Compound & Space group & Case & Theory & Remark & Result \\
\hline
RuSi & Pm-3m & free-standing 0.82 nm thick (110) film, 4 atomic layers, 300 K, current along [001] & PBEsol + non-self-consistent spin-orbit coupling on rescaled r2SCAN geometries & not checked against measurements & ballistic-limit G/W 8.81 G₀/nm; ballistic conductance per unit cross-sectional area 0.829 ×10¹⁵ S/m²; ballistic conductance per area normalized to the bulk value 1.89; conductivity normalised by its bulk value at the same constant τ 1.18 \\
Pt & Fm$\bar{3}$m & self-supporting film (orientation (111), thickness 1.81 nm), 8 atomic layers, 300 K, current along [1-21] & PBEsol + non-self-consistent spin-orbit coupling & not checked against measurements & ballistic-limit G/W 34.7 G₀/nm; ballistic conductance per unit cross-sectional area 1.48 ×10¹⁵ S/m²; ballistic conductance per area normalized to the bulk value 0.837; conductivity normalised by its bulk value at the same constant τ 0.734 \\
Cu & Fm$\bar{3}$m & self-supporting film (orientation (111), thickness 4.95 nm), 24 atomic layers, 300 K, current along [1-21] & RPBE on rescaled r2SCAN geometries & not checked against measurements & ballistic conductance per width G/W at -0.2 eV relative to the Fermi level 66.3 G₀/nm; ballistic conductance per width G/W at -0.1 eV relative to the Fermi level 66.7 G₀/nm; ballistic conductance per width G/W at +0.1 eV relative to the Fermi level 67.5 G₀/nm; ballistic conductance per width G/W at +0.2 eV relative to the Fermi level 67.6 G₀/nm \\
NbP & I4$_1$md & self-supporting film (orientation (112), thickness 1.09 nm), 10 atomic layers, unlike faces with the top one Nb-terminated, 300 K, current along [1-10] & PBEsol on rescaled r2SCAN geometries & not checked against measurements; functionals differ widely on its moments & ballistic conductance per width G/W at -0.2 eV relative to the Fermi level 3.49 G₀/nm; ballistic conductance per width G/W at -0.1 eV relative to the Fermi level 3.42 G₀/nm; ballistic conductance per width G/W at +0.1 eV relative to the Fermi level 3.61 G₀/nm; ballistic conductance per width G/W at +0.2 eV relative to the Fermi level 3.78 G₀/nm \\
CoSi2 & Fm-3m & free-standing 1.23 nm thick (111) film, 12 atomic layers, both faces Si-terminated and cut 0.77 Å above the next Co layer, 300 K, current along [1-21] & DFT-r2SCAN & not checked against measurements & ballistic-limit G/W 13.5 G₀/nm; ballistic conductance per unit cross-sectional area 0.851 ×10¹⁵ S/m²; ballistic conductance per area normalized to the bulk value 1.05; conductivity normalised by its bulk value at the same constant τ 0.833 \\
CuAl$_2$ & I4/mcm & self-supporting film (orientation (110), thickness 0.57 nm), 5 atomic layers, both faces Al-terminated and cut 1.35 Å above the next Al layer, 300 K, current along [001] & RPBE on rescaled r2SCAN geometries & not checked against measurements & ballistic-limit G/W 6.64 G₀/nm; ballistic conductance per unit cross-sectional area 0.893 ×10¹⁵ S/m²; ballistic conductance per area normalized to the bulk value 0.791; conductivity normalised by its bulk value at the same constant τ 0.489 \\
Ir & Fm-3m & free-standing 1.09 nm thick (110) film, 8 atomic layers, with 9.5 N atoms/nm² adsorbed in an ordered layer on the top face, 300 K, current along [1-10] & DFT-r2SCAN & not checked against measurements; the adsorbed layer is unstable against desorbing as molecules & ballistic-limit G/W 20.3 G₀/nm; ballistic conductance per unit cross-sectional area 1.45 ×10¹⁵ S/m²; ballistic conductance per area normalized to the bulk value 0.721; conductivity normalised by its bulk value at the same constant τ 0.478 \\
Mo & Im-3m & free-standing 1.73 nm thick (100) film, 11 atomic layers, 300 K, current along [011] & DFT-r2SCAN & not checked against measurements & ballistic-limit G/W 19.3 G₀/nm; ballistic conductance per unit cross-sectional area 0.861 ×10¹⁵ S/m²; ballistic conductance per area normalized to the bulk value 0.748; conductivity normalised by its bulk value at the same constant τ 0.409 \\